Computed values

[r2SCAN+rVV10] InBiS2 in #166: real part of the relative permittivity at 633 nm = 10, imaginary relative permittivity (2nk) at 633 nm = 3.9
[r2SCAN shifted to the HSE06 gap] OsCs2F6 in #164: calculated onset–gap separation (E_onset − E_gap) = 4.30 eV, energy at which direct absorption first reaches 10 per micrometre = 6.91 eV, linear absorption coefficient (direct transitions, 589 nm) = 0.00 per μm, limiting efficiency of a 0.5-micrometre-thick solar cell based on the direct absorption spectrum = 1.7 %
[r2SCAN+rVV10] ZnIn2Se4 in I-4: mean atoms-in-molecules (AIM) basin volume for Zn = 14.8 Å³, mean atoms-in-molecules (AIM) basin volume for In = 20.7 Å³, mean atoms-in-molecules (AIM) basin volume for Se = 32.8 Å³
[r2SCAN] niter (KNO3): energy above the ground-state hull = 0.0 meV atom⁻¹, cohesive energy = 3.89 eV per atom, density = 2.16 g/cc [measured: cohesive energy = 1804.1 kJ/mol (298 K), density = 2.1 g/cm³ (specific gravity)]
[r2SCAN+U] FeMg14CuO16 in #47: ωp = 1.10 eV, root-mean-square Fermi velocity = 2.10 ×10⁵ m/s, ρλ = 95.1 ×10⁻¹⁶ Ω m², lowest free-carrier plasma energy = 0.11 eV, Drude plasma energy (maximum over directions) = 1.73 eV, resistivity scaling figure of merit ρλ for the best axis = 41.0 ×10⁻¹⁶ Ω m²
[r2SCAN+rVV10] C4H10Bi in P21/c: n(H 1s) per atom summed over filled states = 0.7, DOS-weighted average of E − E_VBM over occupied H 1s states = -5.88 eV
[r2SCAN] ZnIr5Mg2P2 in #127: volume = 14.5 Å³ per atom
[r2SCAN+rVV10] NbAt2Cl2 in Immm: volume = 31.2 Å³ per atom
[r2SCAN+U] Np2BrF6 in #12: Np local moment = 3.05 μ_B, Br local moment = -0.06 μ_B
[r2SCAN+rVV10] Pu3TlRb3Se8 in #166: DOS(EF) (with SOC) = 0.84 per eV per atom
[r2SCAN] Sc5Hf3N8 in R-3m: Im ε_inter at ħω = 0.5 eV = 4.7, Im ε_inter at ħω = 0.75 eV = 1.0, Im ε_inter at ħω = 1 eV = 0.44, Im ε_inter at ħω = 1.25 eV = 0.25, Im ε_inter at ħω = 1.5 eV = 0.19, Im ε_inter at ħω = 2 eV = 0.10
[r2SCAN] Bi2Ca2BaO7 in #139: average Bader charge of Ba = 1.64 e, average Bader charge of Ca = 1.55 e, average Bader charge of Bi = 2.17 e, average Bader charge of O = -1.30 e